[LDA] tetragonal BiSnAg in #107 (remark: doubtful: it includes the strain energy of another functional's geometry): energy of formation = 0.13 eV/atom
[r2SCAN+SOC] β-Nb₂C, Na substituting for Nb, sublattice concentration 1/18 (remark: doubtful: it includes the strain energy of another functional's geometry): substitution energy = 4.04 eV
[HSE06] tetragonal GaFe₅P in #123, neutral Ga antisite on the P site, 28-atom cell, chemical potentials of the pure elements (remark: doubtful: it includes the strain energy of another functional's geometry): defect formation energy = 2.00 eV
[PET-MAD-S 1.6 (machine-learned potential)] Mg2Cd2S2TeSe in P4/mmm: energy of mixing from MgCdSSe and MgCdSTe in the P4/mmm structure = 18.10 meV/atom